DFT results

With r2SCAN+SOC, we obtain for La6Ge2RuS14 (P3, trigonal) a magnitude of the valence-band spin splitting of 9 meV, a valence-band spin-splitting constant of 0.07 eV Å and a conduction-electron spin splitting of 0.00 meV.

Calculations on KSbOSe (Cc, monoclinic) with r2SCAN+SOC yield a magnitude of the valence-band spin splitting of 140 meV, a conduction-electron spin splitting of 0.00 meV and a conduction-band spin-splitting constant α of 0.19 eV Å.

Calculations on ScInS2 (R-3m, rhombohedral) with r2SCAN+SOC yield a magnitude of the valence-band spin splitting of 0.00 meV, a valence-band spin-splitting constant of 0.00 eV Å, a conduction-electron spin splitting of 0.00 meV and a conduction-band spin-splitting constant α of 0.00 eV Å.

With r2SCAN+SOC, we obtain for SrZrF6 (Fm-3m) a magnitude of the valence-band spin splitting of 0.00 meV, a valence-band spin-splitting constant of 0.00 eV Å, a conduction-band spin-orbit splitting Δ_SO of 0.10 eV, a conduction-electron spin splitting of 0.00 meV and a conduction-band spin-splitting constant α of 0.00 eV Å.

Calculations on FrGeH3 (Pmn21, orthorhombic) with r2SCAN+SOC yield a magnitude of the valence-band spin splitting of 13 meV, a valence-band spin-splitting constant of 0.29 eV Å, a conduction-electron spin splitting of 2 meV and a conduction-band spin-splitting constant α of 0.18 eV Å.

With r2SCAN+SOC, we obtain for Na2InAlF6 (R3, rhombohedral) a magnitude of the valence-band spin splitting of 3 meV, a conduction-electron spin splitting of 0.00 meV and a conduction-band spin-splitting constant α of 0.07 eV Å.

Calculations on SrMgAsH (P4/nmm, tetragonal) with r2SCAN+SOC yield a magnitude of the valence-band spin splitting of 0.00 meV, a valence-band spin-splitting constant of 0.00 eV Å, a conduction-electron spin splitting of 0.00 meV and a conduction-band spin-splitting constant α of 0.00 eV Å.

With r2SCAN+SOC, we obtain for CsTl2Sc3F12 (R-3m, rhombohedral) a magnitude of the valence-band spin splitting of 0.00 meV, a valence-band spin-splitting constant of 0.00 eV Å, a conduction-electron spin splitting of 0.00 meV and a conduction-band spin-splitting constant α of 0.00 eV Å.

With r2SCAN+SOC, we obtain for C19H15ClN2O (P-1) a magnitude of the valence-band spin splitting of 0.00 meV, a valence-band spin-splitting constant of 0.00 eV Å, a conduction-electron spin splitting of 0.00 meV and a conduction-band spin-splitting constant α of 0.00 eV Å.

With r2SCAN+SOC, we obtain for ZnSi64 (P-43m, cubic) a magnitude of the valence-band spin splitting of 0.00 meV and a conduction-electron spin splitting of 0.00 meV.

With r2SCAN+SOC, we obtain for Sr3SnS4 (Pmmm) a magnitude of the valence-band spin splitting of 0.00 meV, a valence-band spin-splitting constant of 0.00 eV Å, a conduction-electron spin splitting of 0.00 meV and a conduction-band spin-splitting constant α of 0.00 eV Å.

Calculations on Fr2SeBr4 (I4/mmm, tetragonal) with r2SCAN+SOC yield a magnitude of the valence-band spin splitting of 0.00 meV, a valence-band spin-splitting constant of 0.00 eV Å, a conduction-electron spin splitting of 0.00 meV and a conduction-band spin-splitting constant α of 0.00 eV Å.

With r2SCAN+SOC, we obtain for C14H14ClNO5 (P21, monoclinic) a magnitude of the valence-band spin splitting of 0.00 meV and a conduction-electron spin splitting of 0.00 meV.

With r2SCAN+SOC, we obtain for γ-Bi2MoO6 a magnitude of the valence-band spin splitting of 0.00 meV and a conduction-electron spin splitting of 46 meV.

With r2SCAN+SOC, we obtain for Ba4RuRe2O12 (R-3m, rhombohedral) a magnitude of the valence-band spin splitting of 0.00 meV, a valence-band spin-splitting constant of 0.00 eV Å, a conduction-electron spin splitting of 0.00 meV and a conduction-band spin-splitting constant α of 0.00 eV Å.

Calculations on Fr2NaBiBr6 (Fm-3m, cubic) with r2SCAN+SOC yield a magnitude of the valence-band spin splitting of 0.00 meV, a valence-band spin-splitting constant of 0.00 eV Å, a conduction-electron spin splitting of 0.00 meV and a conduction-band spin-splitting constant α of 0.00 eV Å.

Calculations on BaCaAsCl (R3m, rhombohedral) with r2SCAN+SOC yield a magnitude of the valence-band spin splitting of 0.00 meV, a conduction-electron spin splitting of 0.00 meV and a conduction-band spin-splitting constant α of 0.05 eV Å.

Calculations on C10H18O4 (P-1) with r2SCAN+SOC yield a magnitude of the valence-band spin splitting of 0.00 meV, a valence-band spin-splitting constant of 0.00 eV Å, a conduction-electron spin splitting of 0.00 meV and a conduction-band spin-splitting constant α of 0.00 eV Å.

Calculations on In2F3 (P-1, triclinic) with r2SCAN+SOC yield a magnitude of the valence-band spin splitting of 0.00 meV, a valence-band spin-splitting constant of 0.00 eV Å, a conduction-electron spin splitting of 0.00 meV and a conduction-band spin-splitting constant α of 0.00 eV Å.

With r2SCAN+SOC, we obtain for Ca2Sn3O8 (P63mc, hexagonal) a magnitude of the valence-band spin splitting of 3 meV and a conduction-electron spin splitting of 0.00 meV.

With r2SCAN+SOC, we obtain for C16H12O10 (P-1, triclinic) a magnitude of the valence-band spin splitting of 0.00 meV, a valence-band spin-splitting constant of 0.00 eV Å, a conduction-electron spin splitting of 0.00 meV and a conduction-band spin-splitting constant α of 0.00 eV Å.

Calculations on Al(SO4)F (C2/c) with r2SCAN+SOC yield a magnitude of the valence-band spin splitting of 0.00 meV, a valence-band spin-splitting constant of 0.00 eV Å, a conduction-electron spin splitting of 0.00 meV and a conduction-band spin-splitting constant α of 0.00 eV Å.

Calculations on LiCuSnS3 (P21/m, monoclinic) with r2SCAN+SOC yield a magnitude of the valence-band spin splitting of 0.00 meV, a valence-band spin-splitting constant of 0.00 eV Å, a conduction-electron spin splitting of 0.00 meV and a conduction-band spin-splitting constant α of 0.00 eV Å.

Calculations on Ca3Sc2(SeO3)6 (R-3c, rhombohedral) with r2SCAN+SOC yield a magnitude of the valence-band spin splitting of 0.00 meV, a valence-band spin-splitting constant of 0.00 eV Å, a conduction-electron spin splitting of 0.00 meV and a conduction-band spin-splitting constant α of 0.00 eV Å.